We ran r²SCAN+rVV10 on KPH2S4 [No. 43] and found that its shear modulus is 5.7 GPa and its Young's modulus is 14.9 GPa.
We ran r2SCAN on Y2SiI [No. 164] and found that its energy of formation is -0.96 eV per atom.
In experiments on GeS (orthorhombic, Pnma), the formation enthalpy is -69 kJ/mol. We ran r²SCAN+rVV10 on germanium monosulfide [No. 63] and found that its energy of formation is -0.21 eV per atom.
We ran r2SCAN on TiGe2O6 [C2] and found that its net moment is 0.00 μB per atom.
We ran r2SCAN on the thallium strontium niobium oxide TlSr2NbO6 [No. 14] and found that its electronic permittivity by r2SCAN is 4.99.
We ran r²SCAN+rVV10 on delafossite ScAgO2 [No. 166] and found that its volume is 13.6 Å³ per atom.
When ZnGeSbP [No. 17] is calculated with HSE06, the theoretical band gap is 1.33 eV.
We ran r2SCAN on Ta2Na2O5F2 [No. 4] and found that its energy of formation is -3.07 eV per atom.